Calculated properties

pristine (101̄0) face of AlN, ordered monolayer of the carboxylic acid C12H24O2 (R-COOH → RCOO* + H*, R = undecyl, H* on a surface anion), molecular coverage 2.59 nm⁻², 2 per periodic cell
functional: rev-vdW-DF2
remark: this kind of calculation missed its lab check
SAM thickness (uncoated surface's top atom to molecules' top atom, H atoms excluded): 9.4 Å

bare Pt(111), ordered monolayer of the carboxylic acid C13H23F3O2 (R-COOH → RCOO* + ½ H2, R = 12,12,12-trifluorododecyl), 4.28 molecules per nm², 2 per cell
functional: rev-vdW-DF2
remark: this kind of calculation missed its lab check
SAM thickness (uncoated surface's top atom to molecules' top atom, H atoms excluded): 15.6 Å

clean rutile SnO₂ (110) surface, ordered monolayer of the carboxylic acid C5H10O2 (R-COOH → RCOO* + H*, R = butyl, H* on a surface anion), molecular coverage 3.11 nm⁻², 2 per periodic cell
functional: rev-vdW-DF2
remark: this kind of calculation missed its lab check; sensitive to the slab's thickness
SAM thickness (uncoated surface's top atom to molecules' top atom, H atoms excluded): 3.7 Å

pristine (101̄0) face of GaN, ordered monolayer of the carboxylic acid C5H10O2 (R-COOH → RCOO* + H*, R = butyl, H* on a surface anion), molecular coverage 3.04 nm⁻², 1 per periodic cell
functional: rev-vdW-DF2
remark: this kind of calculation missed its lab check
SAM thickness (uncoated surface's top atom to molecules' top atom, H atoms excluded): 3.8 Å

bare (111)-oriented rhodium surface, ordered monolayer of the alkyne C20H38 (R-C≡CH → RCC* + ½ H2, R = octadecyl), molecular coverage 4.6 nm⁻², 2 per periodic cell
functional: rev-vdW-DF2
remark: this kind of calculation missed its lab check
SAM thickness (uncoated surface's top atom to molecules' top atom, H atoms excluded): 20.6 Å

adsorbate-free monoclinic HfO₂(001) surface, ordered monolayer of the thiol C6HF5S (R-SH → RS* + H*, R = pentafluorophenyl, H* on a surface anion), molecular coverage 1.9 nm⁻², 1 per periodic cell
functional: rev-vdW-DF2
remark: this kind of calculation missed its lab check; the reference surface relaxed to a lower form
SAM thickness (uncoated surface's top atom to molecules' top atom, H atoms excluded): 4.6 Å

H-saturated diamond(111) with a single H bonded to each surface C atom, ordered monolayer of the alkene C10H20 (C-H* + R-CH=CH2 → C-CH2CH2R*, R = octyl), molecular coverage 5.21 nm⁻², 2 per periodic cell
functional: rev-vdW-DF2
remark: this kind of calculation missed its lab check
SAM thickness (uncoated surface's top atom to molecules' top atom, H atoms excluded): 12.4 Å

clean wz-ZnO(101̄0) surface, ordered monolayer of the carboxylic acid C7H6O2 (R-COOH → RCOO* + H*, R = phenyl, H* on a surface anion), molecular coverage 2.98 nm⁻², 1 per periodic cell
functional: rev-vdW-DF2
remark: this kind of calculation missed its lab check
SAM thickness (uncoated surface's top atom to molecules' top atom, H atoms excluded): 4.6 Å